Simulation summary

optB88-vdW//rev-vdW-DF2 gives the reaction SiF3N(CH3)2* → N(CH3)2* + SiF3* on Si-terminated ZrSi2(021) (axes c < a < b) (remark: not checked against measurements) an energy of reaction with all species adsorbed separately of -1.08 eV.
optB88-vdW//rev-vdW-DF2 gives the surface reaction BHF2_ads → BHF_ads + F_ads on single-crystal Rh(100) (remark: not checked against measurements) an energy of reaction with all species adsorbed separately of 0.52 eV.
rev-vdW-DF2//r2SCAN+rVV10 gives the etch step *GaCl2 + *N + HF(g) + HF(g) → *GaCl2-F + *N-H + HF(g), where F is shared with Ga and Ga (HF splitting its H-F bond over GaCl2 and N, with a second HF as the proton's relay) on 3/4-ML Cl-covered GaN(0001) (ML = one Cl per top Ga) (1.05 nm² supercell) (remark: not checked against measurements; other bonds change too; the polar slab has an unscreened field) an E_rxn at the best site found, isolated reactants to isolated products of 0.58 eV.
RPBE//r2SCAN+rVV10 predicts that the etch step (*C)2SiF2 + HF(g) + H2O(g) → (*C)SiF3 + *CH + H2O(g) (HF breaking the Si-C back bond, with H2O as the proton's relay; once the site has reacted with 1 HF) on 4H-SiC(0001), with one H on each top Si atom (0.98 nm² cell) (remark: not checked against measurements; on the hexagonally stacked one of this polytype's two terraces) has a ΔEr for the most favorable site identified (isolated reactants → isolated products) of -0.50 eV.
RPBE//r2SCAN+rVV10 predicts that the reaction O-H* + O-InCl2* → (O)2InCl* + HCl (later ligand exchange; following O-H* + InCl3 → O-InCl2* + HCl; the grafted In is bonded to one O and one OH of the surface) on OH-functionalized amorphous SiO2 (4.1 groups/nm²) (cell area 1.45 nm²) (remark: not checked against measurements; may be largely strain; one patch of a glass that a learned potential made) has a reaction energy to the separated products of 1.44 eV, a reaction energy with the products still adsorbed of 1.43 eV and an E_des of the gas-phase product of 0.01 eV.
r2SCAN+rVV10 gives the reaction PH3(g) → PH2* + H* (dissociative adsorption; PH2 goes to the In rest atom and H to the In adatom) at an adatom and the nearest rest atom (bare In and bare In) on InN(0001)-(2×2)-In_ad, clean surface (1.30 nm² supercell) (remark: not checked against measurements; its electronic state is in doubt) a reaction energy ΔE, separated reactants → product of -1.34 eV.
r2SCAN+rVV10 predicts that the reaction In-O + H2S → In-SH + H-O of one molecule with one In-O bond in InGaZnO4 glass (average of 3 typical bonds) (remark: this method missed its lab check on reaction energies; a learned potential made the glass; the search is unsure in glasses with a metal; many such bonds gave no path; at some sites the attacked bond doesn't fully break) has an energy of reaction from the separated gas molecule and glass, negative when energetically favored of 2.07 eV.
r2SCAN on r2SCAN+rVV10 geometries gives the reaction B-N + HBr → B-Br + H-N of one molecule with one B-N bond in sp²-bonded amorphous phase of BN (lowest located in a site search for this bond type) (remark: the same calculation in r2SCAN+rVV10 missed its lab check on reaction energies; the glass is a bond-switching model) an energy of reaction from the separated gas molecule and glass, negative when energetically favored of -1.65 eV.
r2SCAN+rVV10//rev-vdW-DF2 predicts that the reaction TiCpCl3* → TiCpCl2* + Cl* on Si/Ti-terminated C54-TiSi2(131) (axes a < b < c) (remark: this method puts whole depositions too far uphill) has an energy of reaction with all species adsorbed separately of -1.58 eV.
RPBE//rev-vdW-DF2 predicts that the reaction AlH3Cl* → AlH2Cl* + H* on Al/Cu-terminated η2-CuAl(001) (axes b < c < a) (remark: this method puts whole depositions too far uphill) has an energy of reaction with all species adsorbed separately of 0.22 eV.
r2SCAN+rVV10//rev-vdW-DF2 gives the reaction Ni(tmeda)Cl* + AlH3Cl* → NiH(tmeda)Cl* + AlH2Cl* on Al-terminated NiAl(100) (tmeda: tetramethylethylenediamine) (remark: this method puts whole depositions too far uphill) an energy of reaction with all species adsorbed separately of -0.16 eV.
RPBE//rev-vdW-DF2 gives the reaction Al(CH3CH(CH2)CH3)3Cl* + Cu* → Al(CH3CH(CH2)CH3)2Cl* + Cu(CH3CH(CH2)CH3)* on Al/Cu-terminated θ-CuAl2(101) (remark: this method puts whole depositions too far uphill; a bond is so stretched that an adsorbate may be little more than its pieces) an energy of reaction with all species adsorbed separately of -0.35 eV.
r2SCAN+rVV10//rev-vdW-DF2 predicts that the reaction Hf(NH3)CpCl2* → HfCpCl2* + NH3* on Hf/N-terminated HfN(100) (remark: this method puts whole depositions too far uphill) has an energy of reaction with all species adsorbed separately of -0.69 eV.
rev-vdW-DF2 gives the reaction cyclo[CH(SiI2)CHCHCHCH]* → (Cp)* + SiI2* on Si/Ti-terminated Ti5Si3(0001) (remark: not checked against measurements; the surface itself rearranges; the program warned about an electronic state) an energy of reaction with all species adsorbed separately of -1.54 eV.
RPBE//r2SCAN+rVV10 predicts that the reaction O-H* + TiCl4 → O-TiCl3* + HCl (first ligand exchange) on TiN(111), with a full layer of O in the places of the next N, and H on one O in three (0.93 nm² cell) (remark: not checked against measurements; a structure isn't fully relaxed) has a reaction energy ΔE, separated reactants → separated products of 0.45 eV and a desorption energy of the gas-phase product of -0.02 eV.
PBE0-D3(BJ) on r2SCAN+rVV10 geometries predicts that the reaction Mg-O + HF → Mg-F + H-O of one molecule with one Mg-O bond in MgAl2O4 glass (one 2.12 Å Mg–O bond selected for low product energy, attacked Mg with 5 O neighbours, leaving O with 1 Al and 3 Mg neighbours at 83°, 88° and 128° to the bond) (remark: the same calculation in r2SCAN+rVV10 missed its lab check on reaction energies; a learned potential made the glass; other bonds change too; the search is unsure in glasses with a metal; the molecule falls apart with no barrier; the attacked bond doesn't fully break; includes a lasting rearrangement of the glass) has an energy of reaction from the separated gas molecule and glass, negative when energetically favored of -1.73 eV.
optB88-vdW//rev-vdW-DF2 predicts that the surface reaction CCCH2CH2C(O)O_ads → CCCH2CH2CO_ads + O_ads on single-crystal Ir(100) (remark: not checked against measurements) has an energy of reaction with all species adsorbed separately of -0.18 eV.
RPBE//rev-vdW-DF2 gives the decomposition of SiI3CH3* to CH3* + SiI3* on the Si-terminated (10-11) facet of hexagonal-phase MoSi2 (remark: not checked against measurements; the surface itself rearranges; an adsorbate has partly split) an energy of reaction with all species adsorbed separately of -0.22 eV.
r2SCAN+rVV10 predicts that the reaction Si-C + H2S → Si-SH + H-C of one molecule with one Si-C bond in amorphous SiOCN with 11% H (modelled as Si40O40N18C10H14) (at one 1.86 Å bond picked as typical, with the attacked Si bonded to 2 O, 1 N and 1 C, and the leaving C to 2 H and 2 Si at angles of 109°, 110° and 112° to the bond) (remark: this method missed its lab check on reaction energies; the glass is a bond-switching model) has an energy of reaction from the separated gas molecule and glass, negative when energetically favored of 0.04 eV.
r2SCAN+rVV10 gives the reaction Si-O + HCl → Si-Cl + H-O of one molecule with one Si-O bond in MgSiO3 glass (single typical site, bond length 1.62 Å, target Si coordination: 4 O, leaving O coordination: 1 Si and 2 Mg, angles to the bond at O: 97°, 129°) (remark: this method missed its lab check on reaction energies; a learned potential made the glass; other bonds change too; the search is unsure in glasses with a metal; the molecule splits at another bond first) an energy of reaction from the separated gas molecule and glass, negative when energetically favored of 2.24 eV.
r2SCAN+rVV10 gives the ligand transfer Cl* + Al(CH3)3 → CH3* + AlCl(CH3)2, which hands CH3 to a top Co atom (originally bonded to 5 Cl) on (10-14) facet of CoCl2 (1.49 nm² supercell) (remark: not checked against measurements; its electronic state is in doubt) a reaction energy to the adsorbed products, referenced to the separated reactants, excluding desorption of -0.40 eV and a desorption energy of the volatile product of 1.03 eV.
PBE0-D3(BJ) on r2SCAN+rVV10 geometries gives the reaction Al-O + NH3 → Al-NH2 + H-O of one molecule with one Al-O bond in Al3O3N glass (average of 3 typical bonds) (remark: the same calculation in r2SCAN+rVV10 missed its lab check on reaction energies; a learned potential made the glass; the search is unsure in glasses with a metal; at some sites the attacked bond doesn't fully break; at some sites it includes a lasting rearrangement of the glass) an energy of reaction from the separated gas molecule and glass, negative when energetically favored of 2.10 eV.
rev-vdW-DF2 gives the dissociation of adsorbed N2H4 into adsorbed NH2NH and H on N(CH3)2-precovered Mo(110) (2.7 N(CH3)2 per nm²) (supercell area of 1.12 nm²) (remark: not checked against measurements) an energy of reaction with all species adsorbed separately of -1.45 eV.
rev-vdW-DF2//r2SCAN+rVV10 gives the etch step CCl4(g) → CCl3 (on 2 Al) + Cl (on 1 Al), where the CCl3 is held only through its Cl, with no bond from its C to the surface (CCl4 breaking its C-Cl bond) on bare AlN(10-10) (0.93 nm² cell) (remark: not checked against measurements; a far lower form of the product probably exists) a ΔE (separated reactants → product) of -0.92 eV.
rev-vdW-DF2//r2SCAN+rVV10 predicts that the reaction Ge2H5* + H* → GeH2* + GeH4(g) (elimination from an adsorbed fragment; the group's GeH3 leaves with the other site's H, and its Ge atom bonds to that site) at the two atoms of one dimer (Ge-Ge2H5 and Ge-H) on otherwise hydrogen-terminated Si(001)-2×1 surface (cell area 2.36 nm²) (remark: not checked against measurements; other bonds change too) has a reaction energy to the separated products of 1.41 eV, a reaction energy with the products still adsorbed of 1.18 eV and an E_des of the gas-phase product of 0.24 eV.
optB88-vdW//rev-vdW-DF2 gives the surface reaction OCFO_ads → CO2_ads + F_ads on single-crystal Cu(111) (remark: not checked against measurements) an energy of reaction with all species adsorbed separately of -0.19 eV.
r2SCAN+rVV10 gives the reaction Al(CH3)2* → AlCH3* + CH3* (decomposition of an adsorbed fragment; the group's CH3 moves to a surface Ge atom that is three or more bonds from its site, and its Al atom bonds to a surface Ge atom that is two bonds from its site) at the two atoms of one dimer (Ge-Al(CH3)2 and Ge-CH3) on otherwise clean germanium (001)-(2×1) surface (2.56 nm² supercell) (remark: not checked against measurements; a state with two lone dangling bonds may have a lower, spin-polarized form) a reaction energy (negative = exothermic) of -0.21 eV.
HSE06-D3(BJ)//r2SCAN+rVV10 gives the etch step (*N)2SiF2 + F2(g) → (*N)SiF3 + *NF (F2 breaking the Si-N back bond; once the site has reacted with 1 HF) on non-crystalline Si3N4 with areal densities of 4.3 fluorine atoms/nm² and 4.3 NH groups/nm² (Si site with initial bond lengths Si-F 1.58, 1.58 Å and Si-N 1.72, 1.74 Å, breaking the 1.74 Å bond, 1.16 nm² cell) (remark: not checked against measurements; its edge-sharing tetrahedra may be unusually reactive; one patch of a glass that a learned potential made; one site of one small amorphous model; the surface is metastable, as it has a lower form) a ΔE (separated reactants → product) of -3.57 eV.
r2SCAN+rVV10 predicts that the reaction Si3H8(g) → SiH(SiH3)2* + H* (dissociative adsorption) at facing atoms of two dimer rows (bare Si and bare Si) on clean 2×1-reconstructed Si(001) (cell area 2.36 nm²) (remark: not checked against measurements; a state with two lone dangling bonds may have a lower, spin-polarized form) has a product energy relative to the isolated reactants of -2.48 eV.
r2SCAN on r2SCAN+rVV10 geometries predicts that the reaction Si-N + H2 → Si-H + H-N of one molecule with one Si-N bond in Hf2Si2O5N2 glass (single site selected for low ETS, d(Si–N) = 1.71 Å, attacked Si bonded to 2 O + 2 N, leaving N to 1 Si + 3 Hf at θ = 84°, 123°, 134° from this bond) (remark: the same calculation in r2SCAN+rVV10 missed its lab check on reaction energies; a learned potential made the glass; other bonds change too; the search is unsure in glasses with a metal; the attacked bond doesn't fully break) has an energy of reaction from the separated gas molecule and glass, negative when energetically favored of 1.21 eV.
RPBE//rev-vdW-DF2 gives the reaction TaH(NH3)Cp2* → Ta(NH3)Cp2* + H* on N-terminated ε-TaN(10-11) (remark: this method puts whole depositions too far uphill; an adsorbate's ring lies on the surface, and has nearly left its metal) an energy of reaction with all species adsorbed separately of -0.23 eV.
RPBE//rev-vdW-DF2 predicts that Mo(OH)Cl4(a) → MoOCl4(a) + H(a) on the Si-terminated (110) face of Mo5Si3 (remark: this method puts whole depositions too far uphill) has an energy of reaction with all species adsorbed separately of -0.12 eV.